First-principles data

[r2SCAN] ScBN2 (space group C2/m), +1% uniaxial strain along [100]: volume = 9.3 Å³/atom
[PBEsol] Pb4SnSe5 (space group R-3m), at 4.5 GPa: volume = 26.1 Å³/atom